{"compound": "LiRhS4", "space_group": "P21/c", "system": "at 300 K", "method": "r²SCAN", "phonon thermal conductivity along the a axis [W/(m·K)]": 14, "κL along b [W/(m·K)]": 15, "LTC along the c-axis [W/(m·K)]": 16}
{"compound": "F1 La1 O3 Si1", "space_group": "P-62c", "system": "at 600 kelvin", "method": "r²SCAN", "phononic part of the thermal conductivity [W/(m·K)]": 1.4, "isotopically pure lattice thermal conductivity [W/(m·K)]": 1.4, "lattice thermal conductivity at a grain size of 100 nm [W/(m·K)]": 1.3, "phonon thermal diffusivity [mm²/s]": 0.48, "isochoric heat capacity per unit volume [MJ/(m³ K)]": 2.83, "heat-capacity-weighted anharmonic phonon linewidth as a percentage of frequency": 4.6}
{"compound": "type-I clathrate Si", "space_group": "Pm-3n", "system": "at 300 K", "method": "r²SCAN", "phononic part of the thermal conductivity [W/(m·K)]": 63, "isotopically pure lattice thermal conductivity [W/(m·K)]": 64, "lattice thermal conductivity at a grain size of 100 nm [W/(m·K)]": 11, "phonon thermal diffusivity [mm²/s]": 43, "isochoric heat capacity per unit volume [MJ/(m³ K)]": 1.45, "heat-capacity-weighted anharmonic phonon linewidth as a percentage of frequency": 0.23, "measured": "Si (diamond cubic, Fd-3m): thermal conductivity 150 W/(m K) (300 K)"}
{"compound": "B1 O3 Sb1", "space_group": "P21/c", "system": "at 600 kelvin", "method": "r2SCAN+rVV10", "phonon thermal conductivity along the a axis [W/(m·K)]": 1.5, "κL along b [W/(m·K)]": 1.1, "LTC along the c-axis [W/(m·K)]": 1.2}